Computed values

La substituting for Ti (site 2 of 2) in TiAl3 (I4/mmm) (12.5% La) was studied in r²SCAN, where its density of states within about 0.4 eV of the Fermi level equals 0.366 states/eV per atom. A neutral interstitial H atom (H_{i}) in Y5SnTe4 (I4/m) (30-atom supercell) was studied in MS-B86bl, where its density of states within about 0.4 eV of the Fermi level equals 0.437 states/eV per atom. Within GGA-PBEsol, a neutral H interstitial in HfZrAs2S2 (C2) (30-atom cell) is found to have a density of states within about 0.4 eV of the Fermi level of 0.147 states/eV per atom. Within HSE, Hf replacing Nb (HfNb) in Nb4N5 (I4/m) (sublattice concentration 1/16) is found to have a density of states within about 0.4 eV of the Fermi level of 0.154 states/eV per atom. Within DFT-LDA, Hf replacing Nb (HfNb) in NbAu2 (P6/mmm) (sublattice concentration 1/9) is found to have a density of states within about 0.4 eV of the Fermi level of 0.364 states/eV per atom. Within GGA-PBEsol, Sr substituting for Ba (next to 3 O) in Ba6IrO2 (C2/m) (1 in 18) is found to have a density of states within about 0.4 eV of the Fermi level of 0.660 states/eV per atom. Within rVV10, Bi substituting for Te in 1T-NbTe2 (P-3m1) (12.5% Bi) is found to have a density of states within about 0.4 eV of the Fermi level of 0.696 states/eV per atom. Within vdW-DF-cx, TaSeS (Pm) (remark: doubtful: the cells may differ in a second way, such as a distortion that only some of them made, so their differences needn't come from the stated change) is found to have a density of states within about 0.4 eV of the Fermi level of 0.525 states/eV per atom.